a-InGaZnO4, H atom (neighbours Ga at 1.56 Å (which has 4 O); nearest O at 2.62 and 2.68 Å) at an O vacancy holding one H (charge -1; as H on metal; the missing O was bonded to 1 In and 3 Ga; nearest metals Ga at 2.0 Å, Ga at 2.2 Å, Ga at 2.5 Å, In at 2.5 Å and In at 2.9 Å)
functional: HSE06 on r2SCAN geometries
remark: such values missed their lab check, which had only other elements; a learned potential made the glass; metals trap two of the electrons, and in HSE06 such forms are almost never as stable as charge +1
quadrupole coupling C_Q of ²H: 0.075 MHz
field-gradient asymmetry η: 0.04

Ta(HCl)(NH2)Cl on N-terminated ε-TaN(10-11)
functional: rev-vdW-DF2
remark: some starts fell apart, so it may be short-lived
longest N-H bond length within the adsorbate: 1.03 Å

GaN, interstitial F atom paired with a vacant Ga site, charge -1, spin 1/2, about C1 symmetry, nucleus: Ga with 4 N at 1.91 to 1.96 Å, 1.91 Å from the atom with the most spin
functional: PBEsol on HSE06 geometries
remark: the isotropic part lacks core polarization
isotropic ⁶⁹Ga hyperfine coupling a: -74.7 MHz
axial ⁶⁹Ga hyperfine coupling b (A∥ = a + 2b): 1.15 MHz

gas-phase dissociative electron attachment e⁻ + Cu(nacnac)(NH3) → Cu(NH3) + nacnac⁻, nacnac: N,N'-dimethyl-2,4-pentanediiminato
functional: PBE0-D3(BJ)//ωB97X-D3(BJ)
remark: not checked against measurements
thermochemical threshold energy at 0 K: 1.97 eV

amorphous mixed oxide of indium, gallium and zinc in the atomic proportions 1:4:1, H atom (neighbours Ga at 1.87 Å (which has 4 O); nearest O at 2.55 and 2.75 Å; H at 0.908 Å) at an O vacancy holding two H (charge +1; as H2; the missing O was bonded to 1 In and 2 Ga; nearest metals Ga at 2.1 Å, In at 2.5 Å, Ga at 2.6 Å, Ga at 2.9 Å and Ga at 3.4 Å)
functional: r²SCAN
remark: not checked against measurements; a learned potential made the glass; this form is never the stable one in HSE06
isotropic ¹H hyperfine coupling: 270 MHz
principal ¹H hyperfine value (smallest in size): 258 MHz
principal ¹H hyperfine value (middle in size): 259 MHz
principal ¹H hyperfine value (largest in size): 292 MHz

polar orthorhombic (Pca21) ZrO2 with Ti on 12.5% of the cation sites, (111) layer biaxially strained by +2%, one Zr28Ti4O64 quasirandom cell, no configurational averaging
functional: LDA
remark: not checked against measurements
mean static permittivity (at fixed strain): 35.7
static permittivity normal to the film (at fixed strain): 33.7
mean optical permittivity: 5.72
static permittivity along the long axis a (at fixed strain): 26.2
static permittivity along b (at fixed strain): 38.8
static permittivity along the polar axis c (at fixed strain): 42.1

CCHCCO(ads) → CCHC(ads) + CO(ads) on Ru(10-11)
functional: harmonic transition-state theory on r2SCAN+rVV10//rev-vdW-DF2
remark: the same calculation in rev-vdW-DF2 missed its lab check on barriers
log10 of the forward rate constant in s⁻¹ (200 °C): 9.5
log10 of the forward rate constant in s⁻¹ (300 °C): 10.2
log10 of the forward rate constant in s⁻¹ (400 °C): 10.6
log10 of the backward rate constant in s⁻¹ (300 °C, per site at unit coverages): 1.2

O-site vacancy in 1:3 In:Zn amorphous oxide (cation atomic ratio), number of atoms: 153, sample index: 1
functional: HSE06 (relaxed in HSE06)
remark: a learned potential made the glass; not checked against measurements
long-range migration barrier from the deepest site (charge +2): 1.00 eV

gas-phase reaction NiCl2(NCMe) → NiCl2 + MeCN, NCMe: acetonitrile
functional: ωB97M-V//PBE0-D3(BJ)
remark: this method missed its lab check
bond dissociation enthalpy at 298 K: 86.2 kJ/mol
Gibbs energy of reaction at 298 K and 1 bar: 56 kJ/mol
Gibbs energy of reaction at 500 K and 1 bar: 34 kJ/mol
Gibbs energy of reaction at 700 K and 1 bar: 12 kJ/mol

In-Zn-O in the amorphous phase (In:Zn at. ratio 1:2), In atom (neighbours O at 2.06, 2.23, 2.23, 2.25, 2.26 and 2.38 Å; nearest metal Zn at 3.00 Å; 2.68 Å from the defect) at interstitial H (charge 0; as H on metal; nearest metals Zn at 1.7 Å, Zn at 1.8 Å, In at 2.3 Å, In at 2.7 Å and Zn at 3.5 Å)
functional: LAK on r2SCAN geometries
remark: a learned potential made the glass; the isotropic part lacks core polarization; this form is never the stable one in HSE06
isotropic ¹¹⁵In hyperfine coupling: -45.2 MHz
principal ¹¹⁵In hyperfine value (smallest in size): -44.6 MHz
principal ¹¹⁵In hyperfine value (middle in size): -45.4 MHz
principal ¹¹⁵In hyperfine value (largest in size): -45.7 MHz

HfO2 (polar orthorhombic Pca2₁) doped with Dy on 12.5% of the cation sublattice and charge-balanced by vacancies on 3.12% of O sites, fully relaxed at zero stress, one Hf28Dy4O62 special quasirandom structure, uniform switching path that exchanges the polar and spacer layers
functional: r2SCAN+rVV10
mean travel of the anions relative to the cations: 0.483 Å
effective charge of an anion over its travel: -1.96 e

the Ni adatom on Ni/Si-terminated fluorite NiSi2(110), ideal cut
functional: r²SCAN
remark: this method missed its lab check on pure metals' adatoms; a lower path may exist; this ideal face wouldn't be stable in equilibrium
migration barrier (across [-110]): 1.48 eV

Hf0.5Zr0.5O2 in the tetragonal P42/nmc structure with Ba replacing 3.12% of the cations, charge-balanced by vacancies on 1.56% of the O sites, in-plane lattice fixed to the polar phase's (111) plane at +3% biaxial strain, most stable orientation of this phase, one Zr16Hf15BaO63 special quasirandom structure
functional: r2SCAN+rVV10
remark: not checked against measurements; the tetragonal cell is distorted, and is tetragonal only on average
shortest edge of the pseudocubic cell: 5.154 Å
middle edge of the pseudocubic cell: 5.183 Å
longest edge of the pseudocubic cell: 5.213 Å

aqueous cleavage of the Si-N bond of SiF3-N(SiH3)2 (a cluster model of silicon nitride) by water (helped by NH4⁺), 3 additional explicit water molecules, 1 M etchant, associative mechanism
functional: r2SCAN-D4/SMD//B3LYP-D4
remark: this method missed its lab check
Gibbs energy of the fourth transition state relative to the separated reactants (Si-N breaks, 25 °C): 15.0 kJ/mol
Gibbs energy of the product complex relative to the separated reactants (25 °C): -20.5 kJ/mol

non-crystalline SiO2 with 4.1 surface OH groups per square nanometer, reaction O-H* + Hf(MeCp)2Me2 → O-Hf(MeCp)2Me* + CH4 (Hf(MeCp)2Me2 = dimethylbis(methylcyclopentadienyl)hafnium) at a full inhibitor layer of (dimethylamino)trimethylsilane (bound by SiMe3(NMe2) + H* → SiC3H9* + C2H7N; 2.8 per nm²), A = 1.45 nm², P = 10 Pa
functional: transition-state theory on optB88-vdW//r2SCAN+rVV10
remark: not checked against measurements; a spectator ligand has slipped on or left its metal; from a constrained structure, not a true saddle; one patch of a glass that a learned potential made; the slab has a lower form; with estimated vibrations
log10 of the net rate per site in s⁻¹, ignoring competing reactions (150 °C): -20.4
log10 of the net rate per site in s⁻¹, ignoring competing reactions (250 °C): -17.0
log10 of the net rate per site in s⁻¹, ignoring competing reactions (350 °C): -14.6

gadolinium-doped wurtzite GaN (8.33% of cation sites), (0001) epitaxial film, biaxial strain of -2%, alloy modelled by one Ga44Gd4N48 SQS, spatially uniform P reversal passing through hexagonal BN-like layers
functional: r2SCAN+rVV10
spontaneous polarization (half the charge switched along c): 136.0 μC/cm²
mean travel of the anions relative to the cations: 1.343 Å
effective charge of an anion over its travel: -2.91 e

boron-doped wurtzite Al0.75Sc0.25N (8.33% of cation sites), fully relaxed, single Al32Sc12B4N48 SQS
functional: r2SCAN+rVV10
density: 3.322 g/cm³
effective polar phonon frequency (perpendicular to c): 605 cm-1
effective polar phonon frequency (along c): 534 cm-1

ZrC (space group Fm-3m), glide on (001) with slip vector 1/2[110]
functional: r²SCAN
slip vector length: 3.332 Å

gas-phase dissociation TiCl3(OSiMe3)⁻ → TiCl2(OSiMe3) + Cl⁻
functional: ωB97M-V//ωB97X-D3(BJ)
remark: not checked against measurements
dissociation energy at 0 K: 2.76 eV

SiH2Me2 adsorbed on bare Cu(111), undissociated, 1.14 molecules/nm²
functional: r2SCAN+rVV10
deformation energy of the surface: 0.06 eV
deformation energy of the adsorbate: 1.34 eV
interaction energy of the deformed adsorbate and surface: -2.18 eV
nonlocal dispersion term of the adsorption energy: -0.41 eV

amorphous mixed oxide of indium, gallium and zinc in the atomic proportions 5:1:3, O atom (bonded to 4 In; 3.75 Å from the defect) at an O vacancy (charge 0; the missing O was bonded to 1 Ga and 2 Zn; nearest metals Ga at 1.6 Å, Zn at 1.7 Å, Zn at 1.8 Å, In at 3.0 Å and Ga at 3.4 Å)
functional: r²SCAN
remark: not checked against measurements; a learned potential made the glass; with the core hole its sign may differ
initial-state O 1s binding-energy shift (relative to its element's mean in the defect-free film): 0.18 eV
initial-state O 1s binding-energy shift (relative to the same atom without the defect): -0.03 eV

amorphous mixed oxide of indium, gallium and zinc in the atomic proportions 3:1:1, Ga atom (neighbours O at 1.88, 1.90, 1.93 and 2.03 Å; H at 1.66 Å; nearest metal Zn at 2.89 Å; 1.66 Å from the defect) at an O vacancy holding two H (charge 0; as two H on metals; the missing O was bonded to 3 In and 1 Ga; nearest metals Ga at 1.8 Å, In at 2.3 Å, In at 2.7 Å, In at 2.7 Å and In at 3.4 Å)
functional: HSE06 on r2SCAN geometries
remark: such values missed their lab check; a learned potential made the glass
quadrupole coupling C_Q of ⁷¹Ga: 5.2 MHz
field-gradient asymmetry η: 0.40

monoclinic HfO2 (space group P21/c), interstitial B atom, atoms exchanged with reservoirs of the pure elements
functional: r2SCAN with HSE06 band edges
remark: a lower state may be missing; not checked against measurements
formation energy with Fermi level in mid gap: 0.66 eV
most stable charge with Fermi level in mid gap: 3 e

aqueous-phase reaction between H2O and Sn(OH)2(CH3)(OSn(OH)3) producing Sn(OH)3(CH3) and Sn(OH)4, undissociated solutes at 1 mol L⁻¹ in pure water, no explicit solvent molecules
functional: DLPNO-CCSD(T)/CBS//B3LYP-D4 plus ωB97M-V/SMD solvation
remark: checked against only a few measurements
Gibbs energy of reaction at 25 °C: -2.0 kJ/mol